DFT results

Calculations on MgSiB$_{2}$O$_{6}$ (space group No. 148) (600 K) with r²SCAN yield a lattice thermal conductivity of 12 W/(m K), an isotopically pure lattice thermal conductivity of 12 W/(m K), a lattice thermal conductivity in 100 nm grains of 9.5 W/(m K), a lattice thermal diffusivity of 2.8 mm²/s, an isochoric heat capacity of 4.13 MJ/(m³ K) and a heat capacity weighted anharmonic linewidth percent of frequency of 1.7. Calculations on Ge$_{2}$SbS$_{3}$ (space group No. 11) (300 K) with r2SCAN+rVV10 yield a cubic forces at classical thermal displacements percent of harmonic of 20, a four phonon percent of heat carrying phonons scattering of 11 and a tunnelling percent of conductivity of 5. Calculations on valence-band holes in SnTiO$_{3}$ (space group No. 11) with HSE06+SOC yield a Seebeck coefficient at 900 K (doping 1e+18 per cm³) of 710 μV/K, a Seebeck coefficient at 900 K (doping 1e+19 per cm³) of 512 μV/K, a Seebeck coefficient at 900 K (doping 1e+20 per cm³) of 316 μV/K and a Seebeck coefficient at 900 K (doping 1e+21 per cm³) of 136 μV/K. Calculations on MnSmSbO (space group No. 129) with r²SCAN yield a rms displacement along one axis at 298 K (Sm) of 0.082 Å, a rms displacement along one axis at 298 K (Mn) of 0.101 Å, a rms displacement along one axis at 298 K (Sb) of 0.095 Å and a rms displacement along one axis at 298 K (O) of 0.084 Å. Calculations on PtBaSb (space group No. 187) with PBEsol+SOC yield a resistivity at 300 K (a) of 39 μΩ cm and a resistivity at 300 K (c) of 410 μΩ cm. With r²SCAN, we obtain for Nb$_{7}$BaO$_{9}$ (space group No. 123) a mean linear thermal expansion (1000 K) of 7.6 ppm/K and a mean linear thermal expansion (1300 K) of 7.7 ppm/K. Calculations on valence-band holes in weberite-type Ag$_{2}$Te$_{2}$O$_{7}$ with r2SCAN+SOC (remark: The undoped crystal's own electrons and holes change the coefficient by 10 μV/K or more up to 10²¹ per cm³ at 300 K, up to 10²¹ at 600 K and up to 10²¹ at 900 K, and the second set's often at heavier doping and lower temperature too. Those values, of which some even have their sign reversed, hang on the overlap, and on giving electrons and holes the same relaxation time. r2SCAN can close a real gap. HSE06 gives these bands a gap of 0.65 eV; The holes are so heavy that they may hop rather than move in bands, which the calculation assumes) yield a Seebeck coefficient at 600 K (doping 1e+18 per cm³) of -81 μV/K, a Seebeck coefficient at 600 K (doping 1e+19 per cm³) of -81 μV/K, a Seebeck coefficient at 600 K (doping 1e+20 per cm³) of -79 μV/K and a Seebeck coefficient at 600 K (doping 1e+21 per cm³) of -25 μV/K. Calculations on LiZn(CO$_{3}$)(OH) (space group No. 31) with r²SCAN yield a largest longitudinal e of 0.51 C/m², a largest longitudinal d of 6.4 pC/N, a largest shear d of 10.4 pC/N, a size of hydrostatic d of 2.6 pC/N, a largest longitudinal g of 103 mV m/N and a largest thickness coupling k2 of 4.0 %. Calculations on Cr$_{2}$Ni$_{3}$O$_{8}$ (space group No. 20) (600 K) with r2SCAN+U yield a lattice thermal conductivity (a) of 4.9 W/(m K), a lattice thermal conductivity (b) of 4.1 W/(m K) and a lattice thermal conductivity (c) of 5.7 W/(m K). Calculations on BaCaGaF7 (space group P2/c) with r²SCAN yield an energy above hull of 0.0 meV/atom, a cohesive energy of 5.06 eV/atom and a density of 4.54 g/cm³. Calculations on Cu2Al2SeS3 (space group C2) (at 600 K) with r²SCAN yield a frequency below which heat is carried in 100 nm grains (50%) of 46 cm-1 and a frequency below which heat is carried in 100 nm grains (90%) of 110 cm-1. Calculations on orthorhombic BeSiN2 (space group Pna21) with r²SCAN yield a largest shear thickness coupling k2 of 0.2 %, a largest clamped film e31f of 0.21 C/m² and a largest harvesting figure of 0.6 GPa. With r2SCAN+rVV10, we obtain for ScHBrCl (space group No. 186) a mean on site force constant (Sc) of 167 N/m, a mean on site force constant (H) of 76 N/m, a mean on site force constant (Br) of 96 N/m and a mean on site force constant (Cl) of 87 N/m. Calculations on Sn$_{3}$Zr$_{5}$Si (space group No. 193) with r²SCAN yield a mean on site force constant (Zr) of 149 N/m, a mean on site force constant (Sn) of 137 N/m and a mean on site force constant (Si) of 171 N/m. With HSE06+SOC, we obtain for n-type conduction in SnNa$_{4}$O$_{3}$ (space group No. 9) a highest power factor over relaxation time (300 K) of 7.2 ×10¹⁰ W/(m K² s), a highest power factor over relaxation time (600 K) of 15 ×10¹⁰ W/(m K² s) and a highest power factor over relaxation time (900 K) of 22 ×10¹⁰ W/(m K² s). With r2SCAN+rVV10, we obtain for Ga$_{4}$GeSb$_{2}$Te (space group No. 121) a vibrational free energy (50 K) of 27 meV/atom, a vibrational free energy (100 K) of 22 meV/atom, a vibrational free energy (200 K) of -1 meV/atom, a vibrational free energy (298 K) of -35 meV/atom, a vibrational free energy (600 K) of -181 meV/atom and a vibrational free energy (1000 K) of -435 meV/atom.